{"compound": "SrPbZr₂O₆", "space_group": "Amm2, #38", "system": "on the lattice of CaPbZr2O6", "method": "HSEsol", "theoretical band gap [eV]": 4.48}